{"formula": "the reaction Ru(dmbd)(CO)3* → Ru(CH3C(CH)C(CH2)CH3)(CO)3* + H* on Ru(0001) precovered with 7.5 NH per nm²", "case": "1.59 nm² cell, dmbd: 2,3-dimethylbutadiene", "xc": "RPBE//rev-vdW-DF2", "saddle-point energy with respect to the gaseous reactant [eV]": 1.49}
{"formula": "reaction Cu(acac)2* → Cu(CH3C(O)CHC(CH2)O)(acac)* + H* on Al-terminated θ-CuAl2(001) precovered with 21.9 Cu per nm²", "case": "1.83 nm² cell, acac: acetylacetonate", "xc": "r2SCAN+rVV10//rev-vdW-DF2", "remark": "the same calculation in rev-vdW-DF2 missed its lab check on clean surfaces' barriers; counts from the reactant's rearranged layer; the top may be too high, as its layer is in a higher form than the reactant's; the layer is metastable", "saddle-point energy with respect to the gaseous reactant [eV]": -3.41}
{"formula": "the reaction CH3CH2CH2CH3* → CH3CH2CH2CH2* + H* on Si-terminated hexagonal MoSi2(10-11)", "xc": "RPBE//rev-vdW-DF2", "saddle-point energy with respect to the gaseous reactant [eV]": 1.87}
{"formula": "H-transfer step from adsorbed SiH2Cl2 to the Cu(111) surface, SiH2Cl2* → SiHCl2* + H*", "xc": "RPBE//rev-vdW-DF2", "saddle-point energy with respect to the gaseous reactant [eV]": 0.51}
{"formula": "reaction Rh(EtCp)(cod)* → Rh(cyclo[CH2CH2CHCHCH2CHCHCH])(EtCp)* + H* on Rh(111)", "case": "cod: 1,5-cyclooctadiene", "xc": "RPBE//rev-vdW-DF2", "saddle-point energy with respect to the gaseous reactant [eV]": 1.19}
{"formula": "SiI3CH3(ads) → SiI2CH3(ads) + I(ads) on TiSi(210) (Si termination, b < c < a setting)", "xc": "r2SCAN+rVV10//rev-vdW-DF2", "remark": "the same calculation in rev-vdW-DF2 missed its lab check; the saddle is mainly another motion than the bond's breaking", "saddle-point energy with respect to the gaseous reactant [eV]": -1.86}
{"formula": "MoOCl4(a) → MoCl4(a) + O(a) on the Mo(110) surface with a preadsorbed oxygen density of 10.7 atoms/nm²", "case": "supercell area of 1.12 nm²", "xc": "rev-vdW-DF2", "remark": "this method missed its lab check on clean surfaces' barriers; the layer has a lower arrangement that the search missed; the barrier may be far too high, as the path may not begin at the reactant's lowest pose; the layer rearranges into a higher form than its reference, and a lower one may exist", "saddle-point energy with respect to the gaseous reactant [eV]": -2.11, "change in transition-state energy from the clean surface, with both energies relative to the gas [eV]": 3.81}
{"formula": "loss of one H atom from adsorbed C2H4 to the Ir(111) surface, leaving CH2CH* and H*, at a CH precoverage of 7.8 per nm²", "case": "supercell area of 1.03 nm²", "xc": "rev-vdW-DF2", "remark": "this method missed its lab check on clean surfaces' barriers; any barrier to entering the layer is left out", "saddle-point energy with respect to the gaseous reactant [eV]": -0.49}